Simulation summary

NiSnO2 (space group P63/mmc, hexagonal); r2SCAN meta-GGA (remark: not the ground state); calculated band gap: 0.00 eV
ordered Sn0.25Si0.75O2 (space group Immm, orthorhombic), in the SnGe3O8 lattice; HSE06 hybrid DFT; calculated band gap: 3.91 eV
NbTi2AlB (space group P4/mmm, tetragonal), in the HfTi2AlB lattice; HSE06 hybrid DFT; calculated band gap: 0.00 eV
CaCdZn2Te4 (space group P-4m2, tetragonal); rev-vdW-DF2; calculated band gap: 0.94 eV